We ran hybrid DFT (HSE06) on the (100) surface of Mn2FeCo (I4/mmm) (5.2 Å film) (remark: doubtful) and found that its WF is 3.71 eV. We ran r²SCAN+D3(BJ)-ATM on Nb2IrPdSi2 (010) (Pmc2_1) (22.0 Å thick film) and found that its WF is 4.47 eV. We ran DFT (PBEsol) on YFe2GeP (100) (I4mm) (7.7 Å thick film) and found that its WF is 4.28 eV. When a sheet of Hf4NbS10 (C2/m) (1 layer) is calculated with rVV10, the WF is 5.55 eV. We ran hybrid DFT (HSE06) on the (311) surface of Cr (Im-3m) (5.5 Å film) and found that its WF is 4.16 eV. Experimentally, Cr (Im-3m) has a work function of 4.44 eV (photoelectric). When the (0001) surface of Ti4Al3 (P63/m) (11.2 Å film) is calculated with DFT (PBEsol), the WF is 4.37 eV. We ran hybrid DFT (HSE06) on the (100) surface of BaZn2Sb2 (P4/nmm) (10.1 Å film) and found that its WF is 3.55 eV. We ran DFT (PBEsol) on a (110)-oriented film of TaAuAg (~8 Å thick) and found that its WF is 4.57 eV.